The neutral point defect Li_i in ordered Sn0.3Ge0.6Si0.1 in Cm (30-atom supercell) was studied in GGA-PBE, where its theoretical energy of the lowest unoccupied state relative to the highest occupied state equals 0.000 eV.

Within LDA, Sb substituting for Sn (next to 4 S and 2 Se) in Sn2S3Se in Imm2 (1 in 8) is found to have a theoretical energy of the lowest unoccupied state relative to the highest occupied state of 0.000 eV.

Within HSE06@PBE, As substituting for S in orthorhombic SiS2 in Ibam (1 in 24) is found to have a theoretical energy of the lowest unoccupied state relative to the highest occupied state of 1.618 eV, a total spin moment per cell of 1 μB and a maximum spin magnetic moment on a single atom of 0.275 μB.

ordered Sn0.5Ge0.5S0.5Se1.5 in P3m1 was studied in RPBE+D3, where its theoretical energy of the lowest unoccupied state relative to the highest occupied state equals 0.033 eV.

Within WC, the neutral point defect V_Si in silicon carbide in Imm2 (32-atom simulation cell, -3% equibiaxial strain parallel to (110)) is found to have a theoretical energy of the lowest unoccupied state relative to the highest occupied state of 0.000 eV.

Within revTPSS, CuPt-ordered In0.5Ga0.5Sb (-1.5% biaxial epitaxial strain on (0001), i.e. {111} referred to the cubic parent cell) is found to have a theoretical energy of the lowest unoccupied state relative to the highest occupied state of 0.000 eV.

Within GGA-PBEsol, Br substituting for S in Pb2SSe in P4/mmm (1 in 8) is found to have a theoretical energy of the lowest unoccupied state relative to the highest occupied state of 0.000 eV.

The point defect Si_Ga (site 3 of 4) in ordered GaSe0.75S0.25 in P3m1 (25% Si substitution) was studied in vdW-DF-cx, where its theoretical energy of the lowest unoccupied state relative to the highest occupied state equals 0.000 eV.

Within GGA-PBEsol, In substituting for Sn (site 2 of 2) in SnGe3 in P3m1 (12.5% In) is found to have a theoretical energy of the lowest unoccupied state relative to the highest occupied state of 0.000 eV.

Within LDA, Sc5AlN6 in C2/m is found to have a theoretical energy of the lowest unoccupied state relative to the highest occupied state of 0.000 eV.

The point defect Cd_Al in ordered In0.5Al0.5As0.5Sb0.5 in Pmm2 (sublattice concentration 1/8) was studied in GGA-PBEsol, where its theoretical energy of the lowest unoccupied state relative to the highest occupied state equals 0.000 eV and its theoretical widest gap in the density of states around E_F equals 0.248 eV.

Bi substituting for Te in Mg2STe in Cm (under +2.4% of biaxial strain in the (11-20) plane (on the ordered crystal's own axes), 1 in 8) was studied in GGA-PBE (remark: doubtful), where its theoretical energy of the lowest unoccupied state relative to the highest occupied state equals 0.223 eV.

Within GGA-PBE, the point defect Sb_Se (site 3 of 3) in a sheet of Hf2SnS3Se3 (sublattice concentration 1/9) is found to have a theoretical energy of the lowest unoccupied state relative to the highest occupied state of 0.000 eV.

The neutral point defect V_Ru in ZrRuO4 in Cmmm (24-atom supercell) was studied in HSE06+D3(BJ)-ATM (remark: doubtful: the moment doesn't fit the electron count, so bands are partly filled on this k-mesh), where its theoretical energy of the lowest unoccupied state relative to the highest occupied state equals 0.000 eV, its total spin moment per cell equals 1 μB and its maximum spin magnetic moment on a single atom equals 1.516 μB.

The neutral point defect V_Sb (next to 1 Al and 3 In) in ordered In0.5Al0.5Sb in P3m1 (36-atom supercell) was studied in r²SCAN, where its theoretical energy of the lowest unoccupied state relative to the highest occupied state equals 0.000 eV.

Within GGA-PBE, the neutral point defect As_Sb (site 1 of 2) in ordered GaAs0.25Sb0.75 in Amm2 (32-atom supercell) is found to have a theoretical energy of the lowest unoccupied state relative to the highest occupied state of 0.000 eV.

Ga substituting for Al in InAlS3 in R-3 (1 in 6) was studied in HSE06@PBE, where its theoretical energy of the lowest unoccupied state relative to the highest occupied state equals 1.970 eV.

The point defect As_S in MgSnSTe in R3m (sublattice concentration 1/13) was studied in PBE+D3(BJ), where its theoretical energy of the lowest unoccupied state relative to the highest occupied state equals 0.000 eV.

Within GGA-PBE, a neutral Si vacancy (site 2 of 2) in Sn3GeSi2N8 in Pm (28-atom cell) is found to have a theoretical energy of the lowest unoccupied state relative to the highest occupied state of 0.000 eV.

Within AM05, the point defect Ge_Al in Sc2AlN3 in Immm (-1.5% biaxial strain in the (001) plane (cubic {110}), 1 in 5 substituted) is found to have a theoretical energy of the lowest unoccupied state relative to the highest occupied state of 0.000 eV.

Within GGA-PBE, a neutral W vacancy in hexagonal WSi2 in P6222 (27-atom cell) is found to have a theoretical energy of the lowest unoccupied state relative to the highest occupied state of 0.000 eV.

Within GGA-PBEsol, the point defect Mg_In in ordered InSb0.5As0.5 in P-4m2 (sublattice concentration 1/16) is found to have a theoretical energy of the lowest unoccupied state relative to the highest occupied state of 0.000 eV.

Within HSE06@PBE, the point defect N_O (4-fold site) in InAlO3 in R32 (4.17% N substitution) is found to have a theoretical energy of the lowest unoccupied state relative to the highest occupied state of 2.089 eV, a total spin moment per cell of 1 μB and a maximum spin magnetic moment on a single atom of 0.247 μB.

Within rev-vdW-DF2, the point defect In_Mo in 2H-molybdenum ditelluride in P6_3/mmc (12.5% In substitution) is found to have a theoretical energy of the lowest unoccupied state relative to the highest occupied state of 0.000 eV.